First-principles data

Ni$_2$In$_3$ [P-3m1, #164]
functional: r²SCAN
a: 4.374 Å
unit cell dimension c: 5.310 Å
crystallographic density D$_x$: 8.718 g cm⁻³
mean distance to the closest neighbouring atom: 2.628 Å
shortest In–neighbor distance in the first coordination shell: 2.626 Å
first-shell In bond distance (max.): 3.146 Å
measured: a = 4.39, c = 5.3 Å (δ', D5_13)

Ca$_6$SiGeO$_2$ [Fm-3m, #225]
functional: r²SCAN
maximum zone-centre vibrational frequency of the computational cell: 398.1 cm-1